Simulation summary

crystal & symmetry & system & method & remark & result \\
\hline
Hf-Al compound Hf$_{3}$Al$_{2}$ & P4$_{2}$/mnm & - & r2SCAN & - & magnetic moment 0.00 μ_B/atom \\
HHgS & P2$_{1}$/c & - & r2SCAN+rVV10 & - & volume per atom 19.6 Å³/atom \\
B$_{3}$Ba$_{3}$ClO$_{9}$Pb$_{2}$ (111) & C222$_{1}$ & - & r2SCAN+rVV10 & perhaps lowered by a distortion & specific surface energy 0.77 J m-2 \\
elpasolite cesium sodium scandium chloride & - & - & the Bethe-Salpeter equation (on r2SCAN's bands, from G0W0's gap) & - & computed excitation energy of the lowest bright exciton (using the G0W0 quasiparticle gap) 5.90 eV \\
barium neodymium zinc oxide BaNd$_{2}$ZnO$_{5}$ & I4/mcm & (111) facet & r2SCAN & - & specific surface energy 1.15 J m-2 \\
AlCu$_{2}$InS$_{2}$Se$_{2}$ & C2 & - & r2SCAN & - & largest eigenvalue of κ$_{lat}$ (r2SCAN, phonon BTE, T = 300 K) 5.49 W/mK \\
K2NaMoF6 & Fm-3m & (100) surface & r2SCAN+U & - & ionization potential (IP) 4.24 eV \\
β-BaF$_{6}$Zr & - & - & HSE06 & - & computed lowest direct bandgap 8.69 eV \\
barium magnesium telluride Ba$_{2}$MgTe$_{3}$ & Pnma & - & r2SCAN & - & modulus of elasticity in shear 17 GPa; Young's modulus (Y) 44 GPa \\
AgAsO$_{2}$ & C2 & - & r2SCAN & - & largest eigenvalue of κ$_{lat}$ (r2SCAN, phonon BTE, T = 300 K) 1.35 W/mK; relative increase in r²SCAN κ$_{lat}$ at T = 300 K on removing phonon-isotope scattering 0.13 % \\
manganese cobalt boride MnCoB$_{3}$ & Cmcm & (151) facet & r2SCAN & - & specific surface energy 2.10 J m-2 \\
AlCuSSe & Cc & temperature: 300 & r2SCAN & - & largest eigenvalue of κ$_{lat}$ (r2SCAN, phonon BTE, T = 300 K) 6.84 W/mK; direction-averaged phonon thermal conductivity of the isotopically pure crystal at 300 K from the Boltzmann transport equation with r2SCAN 6.05 W/mK; relative weight of four-phonon processes in the scattering of heat-conducting phonons at 300 K (r2SCAN Boltzmann transport) 11.2 %; MFP below which phonons contribute 50% of κ$_{lat}$ at 300 K (r²SCAN, BTE) 178.8 nm; aa component of the lattice thermal conductivity tensor at 300 K (BTE with r2SCAN force constants) 5.80 W/mK; phonon thermal conductivity along b at 300 K from r²SCAN Boltzmann transport calculations 5.41 W/mK \\
Ga-Sn-Bi compound GaSn$_{2}$Bi & I$\bar{4}$2d & - & r2SCAN+rVV10 & - & magnetic moment 0.00 μ_B/atom \\
SrAu2Sb2 & P21/m & - & the Boltzmann equation for a metal (on r2SCAN's electron-phonon coupling, with PBEsol's spin-orbit correction) & - & electron mean free path λ at 300 K (r2SCAN, with any SOC correction) 4.6 nm; ρ$_{ph}$(300 K) from r2SCAN with any SOC correction 63.97 micro-ohm cm; 300 K resistivity of 8-nm-wide square nanowires from r2SCAN, corrected for spin-orbit interaction where applicable 72.2 micro-ohm cm; electron Drude lifetime τ$_{D}$ at T = 300 K from r2SCAN, with spin–orbit correction if any 6.1 fs; resistivity anisotropy ρ$_{max}$/ρ$_{min}$ 5.20; smallest principal value of the phonon-limited resistivity tensor at 300 K 45.95 micro-ohm cm \\
iron boride FeB & Cmcm & - & r2SCAN+DMFT at 600 K with a fixed double counting & - & resistivity change with the assumed scattering rate scaled by 0.1 22 %; paramagnetic-state electron thermal conductivity at 600 K from dynamical mean-field theory 14.2 W/mK \\
Zn2Sn2SbP3 & P2221 & - & r2SCAN & - & electronic dielectric permittivity ε$_{el}$ (r2SCAN meta-GGA) 12.84 \\
sodium bismuth telluride NaBiTe$_{2}$ & Fd$\bar{3}$m & - & r2SCAN+rVV10 & - & volume per atom 32.1 Å³/atom \\
Ti6Zn5In & P4/mmm & - & r2SCAN, with independent particles & - & 193 nm k value of the film 2.17; film n at 193 nm 2.33 \\
Tb2Os2Al & Immm & - & r2SCAN, from the optical spectrum & - & conduction-electron plasma energy 3.91 eV \\
Hf$_{2}$Sb$_{3}$Te & Cm & - & r2SCAN+rVV10 & - & volumetric mass density 9.58 g/cm3; energy relative to competing phases 26 meV per atom; cohesion energy 4.65 eV per atom; N(E$_{F}$) 0.38 per eV per atom \\
Mn3GeC & I4/mcm & - & r2SCAN & - & volumetric mass density 7.12 g/cm3; energy relative to competing phases 37 meV per atom; cohesion energy 4.35 eV per atom; N(E$_{F}$) 0.31 per eV per atom \\
Bi4Ti3O12 & Pc & - & r2SCANh & without LO-TO splitting & ω$_{max}$(Γ) 869 1/cm \\
GeIn$_{7}$IrO$_{8}$ & F$\bar{4}$3m & - & r2SCAN & - & electronic dielectric permittivity ε$_{el}$ (r2SCAN meta-GGA) 6.82 \\
manganese aluminum carbide Mn$_{3}$AlC & Pm$\bar{3}$m & - & r2SCAN & - & volume per atom 12.4 Å³/atom \\